trigonal CdSe₃Zn₂ (P3m1) by Stillinger-Weber (force field) → volume 24 Å3/atom
Hf3Ti2W (Cmmm) by DFT (LDA) → volume 18 Å3/atom
tetragonal BrCl₅Rb₂Ti (I4mm) by DFT-PBEsol → volume 28 Å3/atom
tetragonal Al₃Ni₂ (I4/mmm) by DFT-HSE06 → volume 13 Å3/atom
tetragonal AgOY (P4/nmm) by DFT-PBEsol → volume 18 Å3/atom
MnFeCo3Ni3 (C2/m) by MACE-MPA-0 (machine-learned potential) → volume 11 Å3/atom
rhombohedral Au₄GaSc₂Zn (R3̄m) by DFT-r2SCAN → volume 18 Å3/atom
monoclinic Al₃In₂P₅ (C2) by MACE-MPA-0 (machine-learned potential) → volume 23 Å3/atom